First-principles data

DFT-PBEsol predicts that TiTaRu2 [P4/mmm] has a volume of 14.8 Å³ per atom.